Q: What does HISS give for oxygen vacancy (V_O) in amorphous indium gallium zinc oxide with In:Ga:Zn = 3:2:1 (174-atom model no. 6, E_F = E_CBM, chemical potential from ½O2) (remark: a learned potential made the glass; not checked against measurements; the highest saddle's energy is only estimated)?
A: The formation energy of the most stable site plus percolation barrier for migration, charge +2 is 4.41 eV.

Q: What does ωB97M-V/SMD//B3LYP-D4 give for the aqueous cleavage of the Ga-O bond of Ga(OH)2(H2O)-OSn(OH)3 (a cluster model of an oxide of In, Ga, Zn or Sn, such as IGZO or ITO) by H2O2 (keeping its O-O bond) (3 additional explicit water molecules, 1 M etchant, pathway in which the metal first binds the incoming group) (remark: this method missed its lab check; the metal has fewer neighbors than in many solids, so may react far more easily than its film; the metal may hold too few waters; ωB97M-V's barriers on metals are below measured ones; forms with a further bridge, which can be much lower, were left out)?
A: The Gibbs free energy barrier at 25 °C (largest rise from the reactants or any preceding minimum) is 59.3 kJ mol⁻¹ and the log₁₀(k_TST/s⁻¹) per bond (25 °C, [etchant] = 1 M) is 2.4.

Q: What does BEEF-vdW on rescaled rev-vdW-DF2 geometries give for one Rh atom replacing one Si atom 4.4 Å under the Si-terminated (112) face of MoSi2 in its tetragonal form (remark: the same calculation in rev-vdW-DF2 missed its lab check on pure metals)?
A: The substitutional formation energy E_form (Rh supplied by solid rhodium, Si removed to solid silicon) is 2.37 eV.

Q: What does r²SCAN-D4//ωB97X-D3(BJ) give for gaseous MoOF2 (name: difluorooxomolybdenum) (remark: the singlet is spin-contaminated, so the true gap is probably about twice this)?
A: The singlet–triplet electronic energy gap (E_S − E_T) is 0.19 eV.

Task: estimate the RPBE result for Hf at the Σ3 (112)[1-10] symmetric tilt grain boundary of bcc Mo (1 solute atom per 0.73 nm²) (remark: only its sign in r2SCAN was checked against measurements).
Answer: solute-induced change in the work of separation per solute atom in the Rice-Wang model, lowest-energy site on either fracture surface (negative = embrittling) -0.50 eV

Task: estimate the LC-ωPBE-D3(BJ)/SMD//B3LYP-D4 with no outer waters and a literature proton hydration energy result for the aqueous acid–base equilibrium [RuO(OH)4] ⇌ H⁺ + [RuO3(OH)(H2O)]⁻ (remark: the same calculation in ωB97M-V/SMD missed its lab check; the method's mean absolute error on like measurements is 4.1 log units).
Answer: pKa (25 °C) 9.0

Q: What does LAK on r²SCAN geometries give for a Zn atom (bonded to 4 O; 2.67 Å from the defect) at interstitial H (charge +1; as a hydroxyl; nearest metals Zn at 2.4 Å, Zn at 2.4 Å, In at 2.6 Å, Zn at 2.7 Å and In at 2.9 Å) in amorphous InGaZnO4 generated with a cooling rate of 3 K/ps (remark: such values missed their lab check; a learned potential made the glass)?
A: The nuclear quadrupole coupling constant C_Q of ⁶⁷Zn is 20.4 MHz.

Q: What does optB88-vdW//rev-vdW-DF2 give for monatomic oxygen adsorbed on the (100) facet of CoSi terminated by both Co and Si after adsorption of 15.4 silicon atoms per square nanometer (1.17 nm² surface supercell) (remark: the same calculation in rev-vdW-DF2 missed its lab check on clean surfaces)?
A: The formation energy (reference species: H2O(g), H2(g)) is -1.51 eV and the adsorption energy relative to that on the clean surface (positive = destabilized) is -0.93 eV.

Task: estimate the DFT-HSE06 result for an O vacancy near the interface of amorphous SiO2 on amorphous InGaZnO4 (1.2 Å into the amorphous InGaZnO4 from interface 2, at a site bonded to 3 In) (remark: one site in one model; one charge is only metastable; the glass itself may hold the carrier; an unsure charge correction; this method missed its lab check).
Answer: 0/-1 CTL referenced to the VBM of amorphous InGaZnO4 3.51 eV, E_C − E_t (0/-1, a-InGaZnO4) -0.89 eV, 0/-1 CTL referenced to the VBM of amorphous SiO2 4.67 eV and E_C − E_t (0/-1, a-SiO2) 2.80 eV

Q: What does transition-state theory on optB88-vdW//r²SCAN+rVV10 give for (1,3-cyclohexadiene)(p-cymene)ruthenium adsorbed on a full inhibitor layer of butanethiol (bound by BuSH → C4H9S* + ½ H2; 5.7 per nm²), less one molecule per cell, on clean Ru(0001) surface (in-plane cell area 1.57 nm², pressure of the gas 10 Pa) (remark: not checked against measurements; with estimated vibrations)?
A: The base-10 logarithm of the equilibrium fractional coverage of the intact adsorbate at 250 °C, without reactions is -5.5.

Q: What does r²SCAN+rVV10 with HSE06 band edges give for O_i in AlSb (aluminum antimonide) (space group F-43m) (chemical potentials referenced to the elemental phases) (remark: a lower state may be missing; not checked against measurements)?
A: The formation energy (E_F = E_g/2) is -2.41 eV and the most stable charge state with the Fermi level at midgap is -2 e.

Task: estimate the r²SCAN+rVV10 result for an isolated slab with 6 metal-atom layers built from bulk antipolar Pbca HfO2 in the (001) orientation (Miller indices refer to a 10.0 × 5.2 × 5.0 Å cell, 2 O per 52 Å² cell on each surface replaced by 2 F each) (remark: not checked against measurements; the k-mesh can miss a band edge).
Answer: bulk-referenced electron affinity (average of the two surfaces) 4.23 eV

Q: What does r²SCAN on r²SCAN+rVV10 geometries give for a free-standing (11-20) film of 10 cation layers cut from wurtzite (P63mc) GaN (with 1 NH3 taken up on each face per 29 Å² cell) (remark: not checked against measurements)?
A: The surface energy per unit area (mean of both faces, relative to the crystal and free NH3 at 0 K) is 0.99 J/m², the ΔE vs. bulk WZ (P63mc) + free NH3 at 0 K is 177.7 meV per cation and the E_ads per NH3 on the clean slab (negative if exothermic) is -1.730 eV.

Q: What does transition-state theory on r²SCAN+rVV10 give for the reaction O-[C3H9Si]* + Ir(acac)3 → O-Ir(acac)2* + [C3H9Si]acac (Ir(acac)3 = tris(acetylacetonato)iridium) at a full inhibitor layer of (dimethylamino)trimethylsilane (bound by SiMe3(NMe2) + H* → SiC3H9* + C2H7N; 2.8 per nm²) on amorphous SiO2 with 4.1 OH per 100 Å² of surface (in-plane cell area 1.45 nm², pressure of the gas 10 Pa) (remark: not checked against measurements; crowded by its periodic images; from a constrained structure, not a true saddle; one patch of a glass that a learned potential made; the final products' energy is unknown; the slab has a lower form; with estimated vibrations)?
A: The common logarithm of the net per-site reaction rate in s⁻¹ at 150 °C, competition from other reactions ignored is -55.7, the common logarithm of the net per-site reaction rate in s⁻¹ at 250 °C, competition from other reactions ignored is -46.0 and the common logarithm of the net per-site reaction rate in s⁻¹ at 350 °C, competition from other reactions ignored is -39.3.

Q: What does r²SCAN-D4//ωB97X-D3(BJ) give for the gas-phase dissociative ionization e⁻ + c-C4H8 → C4H7⁺ (SMILES [CH]1CCC1) + H + 2 e⁻ (parent molecule: cyclobutane)?
A: The thermochemical reaction threshold ΔE(0 K) is 10.96 eV.

Q: What does DFT-HSE06 give for an O vacancy with added N near the interface of amorphous Al2O3 on amorphous InGaZn4O7 (0.7 Å into the amorphous Al2O3 from interface 1) (remark: one site in one model; this method missed its lab check)?
A: The isotropic 14N hyperfine parameter at the most spin-polarized atom in charge state 0 is 26.0 MHz.

Q: What does ωB97M-V//ωB97X-D3(BJ) give for the unimolecular decomposition of the free SiHClI cation to I + SiHCl⁺ (remark: not checked against measurements)?
A: The dissociation energy D_0 is 3.35 eV.

Q: What does DFT-HSE06 give for Cl_Si in Si-I (lowest-energy structure taken separately for each charge) (remark: the spin is unsure)?
A: The lowest eigenvalue of the elastic dipole tensor in charge state +1, with the Fermi level at the VBM (positive for lattice expansion) is 2.5 eV, the middle of the three eigenvalues of the elastic dipole P, charge state q = +1, Fermi level pinned at the VBM, P > 0 for expansion is 7.5 eV and the highest elastic dipole principal value for the defect with charge +1, Fermi level at the top of the valence band (expansion positive) is 9.8 eV.

Q: What does ωB97M-V/SMD//B3LYP-D4 with 12 explicit outer waters give for the aqueous-phase ligand exchange [Pt(H2O)4]²⁺ + NO3⁻ → [Pt(NO3)(H2O)3]⁺ + H2O (ligand, in any protonation state: nitrate) (remark: this method missed its lab check; the method's mean absolute error on like measurements is 1.8 log units)?
A: The log10 of the stability constant at 25 °C is 0.0 and the standard reaction free energy ΔG° at 25 °C is -0.2 kJ mol⁻¹.

Q: What does DFT-HSE06 give for As_Ga in β-Ga2O3 (q = +2 defect at the Ga(oct) position)?
A: The As–O distance to the 2 nearest O neighbors is 1.82 angstrom, the force constant k of the As–O stretch (2 nearest O atoms) is 9.6 eV/Å², the As–O distance (3rd nearest O atom) is 1.84 angstrom, the spring constant for stretching between arsenic and the 3rd closest oxygen atom is 8.1 eV/Å², the As–O distance (4th nearest O atom) is 1.86 angstrom and the k_stretch(As–O) for the 4th nearest O is 6.8 eV/Å².

Q: What does ωB97M-V without VV10//ωB97X-D3(BJ) give for gaseous TiCl3(OAc) (name: (acetato)trichlorotitanium)?
A: The μ_tot is 4.20 D.

Task: estimate the r²SCAN+rVV10 result for the band of the antisymmetric Si-Cl stretch of Cl bonded to Si (one mode per cell) at the reacting site after the step SiH2Cl2(g) → SiHCl2* + H* (at the two atoms of one dimer (bare Si and bare Si)) on clean Si0.5Ge0.5(001)-2×1 (2.5 nm² supercell) (remark: not checked against measurements; this method's intensities are noisy on Si and Ge, and weak ones by twofold or more; the product may have lower forms).
Answer: integrated IR absorption intensity per cell, polarised along the surface normal 2.1 km/mol

Q: What does DD-RSH-CAM give for Sc_Ti in anatase TiO2 (space group I4_1/amd) (remark: this method missed its lab check on levels)?
A: The full width at half maximum of the emission band at 300 K for electron capture at charge 0 is 0.81 eV.

Task: estimate the r²SCAN+rVV10 result for Mo single atom on a free-standing 1H-MoS2 monolayer with a single O-for-S substitution in the top S layer (as-landed position, atom supplied from below) (remark: this method missed its lab check).
Answer: atom height above the monolayer mid-plane -2.82 angstrom

Q: What does binary-encounter-Bethe (BEB) theory on Hartree-Fock orbitals with an ωB97M-V threshold give for gaseous InEt2Cl (name: chlorodiethylindium) (remark: not checked against measurements)?
A: The rate coefficient for ionization by electron impact (Maxwell–Boltzmann distribution, k_BT_e = 2 eV) is 4.4e-16 m³/s, the rate coefficient for ionization by electron impact (Maxwell–Boltzmann distribution, k_BT_e = 3 eV) is 3.6e-15 m³/s, the rate coefficient for ionization by electron impact (Maxwell–Boltzmann distribution, k_BT_e = 5 eV) is 2.4e-14 m³/s and the rate coefficient for ionization by electron impact (Maxwell–Boltzmann distribution, k_BT_e = 10 eV) is 1.3e-13 m³/s.

Q: What does B2GP-PLYP-D3(BJ)//ωB97X-D3(BJ) give for dissociative electron ionisation of an isolated OAc molecule into CH3CO⁺, atomic oxygen and 2 outgoing electrons (parent molecule: the neutral radical of the acetato ligand) (remark: not checked against measurements)?
A: The thermochemical reaction threshold ΔE(0 K) is 11.24 eV.

Task: estimate the DFT-r2SCAN result for cation-codoped polar orthorhombic HfO2 containing La (6.25% of cation sites) and Mo (3.12% of cation sites) (zero pressure, one Hf29La2MoO64 SQS) (remark: not checked against measurements).
Answer: Hill average of the bulk modulus, K_H 183 GPa and VRH shear modulus 101 GPa

Q: What does ωB97M-V//r²SCAN+rVV10 give for the reaction Hf* + 4 F* + 4 HI(g) → Hf vacancy + HfI4(g) + 4 HF(g) at a top Hf atom (originally bonded to 6 F) on HfF4 (100) surface (surface unit cell of 1.52 nm²) (remark: r2SCAN+rVV10 missed its lab check on which materials etch)?
A: The total reaction energy per atom removed is 5.05 eV.

Task: estimate the PBEsol + non-self-consistent spin-orbit coupling on rescaled r²SCAN geometries result for a freestanding 2.28 nm (001) film of TaP (tantalum phosphide) (space group I4_1md) (asymmetric slab of 16 atomic layers, Ta-terminated top surface, 300 K, transport along the higher-conductivity in-plane <100> direction) (remark: not checked against measurements; functionals differ widely on its moments).
Answer: ballistic conductance per unit width for a Fermi level shift of -0.2 eV 12.3 G₀/nm, ballistic conductance per unit width for a Fermi level shift of -0.1 eV 11.9 G₀/nm, ballistic conductance per unit width for a Fermi level shift of +0.1 eV 9.17 G₀/nm and ballistic conductance per unit width for a Fermi level shift of +0.2 eV 7.05 G₀/nm

Q: What does r²SCAN on r²SCAN+rVV10 geometries give for a C atom (bonded to 3 C and Ru; one of 2 alike) of intact adsorbed Ru(EtCp)2 on bare α-Al2O3(0001) (coverage 0.73 per nm²)?
A: The net Bader charge of the carbon atom in the ground state is -0.07 e, the QTAIM charge of C in the presence of the core hole, including the hole's charge is -1.22 e and the Bader electrons gained by the adsorbate upon core-hole creation (overestimates the charge transfer) is 0.10.

Q: What does LC-ωPBE-D3(BJ)/SMD//B3LYP-D4 give for Si–N bond cleavage by aqueous HF2⁻ in the silicon nitride cluster model SiF3-NH2 (3 extra explicit H2O, [etchant] = 1 M, associative pathway) (remark: this method missed its lab check; the change with temperature is unreliable; another path, with a much lower barrier, may be taken instead; ωB97M-V's Si-N barriers are far below those from measured etch rates)?
A: The log₁₀(k_TST/s⁻¹) per bond (80 °C, [etchant] = 1 M) is 5.0.

Task: estimate the PBE0-D3(BJ) result for the gas-phase reaction AsH2Et → AsH3 + C2H4.
Answer: magnitude of the imaginary frequency at the transition state 1111 1/cm, r‡(C···H), breaking 1.353 angstrom, r‡(As···C), breaking 2.687 angstrom and d(As-H) of the forming bond in the transition state 1.798 angstrom